First-principles data

Task: estimate the LAK + Landauer transport result for W at the (10-11)[1-210] symmetric tilt grain boundary in hcp Ru (substituting for Ru, 7.6 solute atoms per nm²) (remark: the same calculation in r2SCAN missed its lab check on pure metals' clean boundaries; may not be converged).
Answer: change in specific resistance relative to the clean grain boundary 0.226 fΩ m², area-specific resistance 0.514 fΩ m², average reflection probability R 45.6 % and areal Landauer conductance 0.8867 ×10¹⁵ S/m²